When Ta2Ga2Cu3CaO12 (#201) is calculated with r2SCAN+U, the average volume of calcium atoms by Bader partitioning is 11.1 Å3, the average volume of copper atoms by Bader partitioning is 9.7 Å3, the average volume of gallium atoms by Bader partitioning is 6.8 Å3, the average volume of tantalum atoms by Bader partitioning is 8.8 Å3 and the average volume of oxygen atoms by Bader partitioning is 11.4 Å3. When GdCeO2Br2 (#99) is calculated with r2SCAN+rVV10, the in-plane (ab) electron effective mass is 1.6 m₀ and the electron mass parallel to the c-axis is 39 m₀.